DFT results

Q: What does HSE06 give for the Si_2Ge≡Ge• dangling bond with added F, near the SiO₂/relaxed Si₀.₇₅Ge₀.₂₅(001) interface (0.9 Å into the Si0.75Ge0.25 from interface 1) (remark: one site in one model; the site was built around H, so may be tight; a lower structure may be missing; not checked against measurements)?
A: The energy gain on capture of a free F atom (positive if bound) without change of the charge state 0 is 4.84 eV, the binding energy relative to an isolated F atom (positive if bound) with the Fermi level at the valence band maximum of Si₀.₇₅Ge₀.₂₅ is 4.84 eV, the binding energy with respect to free atomic fluorine for a mid-gap Fermi level in Si₀.₇₅Ge₀.₂₅ (positive means favourable) is 4.82 eV and the energy gain on capture of a neutral F atom from vacuum (Fermi level at the Si₀.₇₅Ge₀.₂₅ conduction-band minimum, positive if exothermic) is 4.32 eV.